DFT results

With r²SCAN with semicore states, we obtain for an O atom (bonded to 1 In, 1 Ga and 2 Zn at 1.94 to 2.28 Å) in InGaZnO$_4$ quenched into the amorphous state at 270 K ps⁻¹ (quenched structure 7, no defects) (remark: such values missed their lab check; a learned potential made the glass) a NQCC C_Q for ¹⁷O of 2.45 MHz.